Calculated properties

r²SCAN on HSE06 geometries predicts that the point defect W_{Ga} in monoclinic gallia (q = +2, S = 1/2, 6-fold coordinated Ga site with a mean O–Ga distance of 2.00 Å, approximate Cs symmetry) has a N↑ − N↓ summed over all Ga atoms of 0.06 electrons, a N↑ − N↓ summed over all O atoms of 0.20 electrons and a N↑ − N↓ summed over all W atoms of 0.74 electrons.

HSE06 predicts that the point defect Ni_{Ga} in GaN (gallium mononitride) (net charge -1, spin quantum number 1, approx. C1 local symmetry) has a N↑ − N↓ summed over all Ga atoms of 0.03 electrons, a N↑ − N↓ summed over all N atoms of 0.24 electrons and a N↑ − N↓ summed over all Ni atoms of 1.73 electrons.

DD-PBE0 on HSE06 geometries gives the point defect Ga_{i} in InGaZnO4 (indium gallium zinc oxide) [P2/m, #10] (row-ordered Ga/Zn, charge state +2, S = 1/2, approximate Cs symmetry) (remark: this charge is never the stable one) a N↑ − N↓ summed over all Ga atoms of 0.17 electrons, a N↑ − N↓ summed over all In atoms of 0.23 electrons, a N↑ − N↓ summed over all O atoms of 0.58 electrons and a N↑ − N↓ summed over all Zn atoms of 0.02 electrons.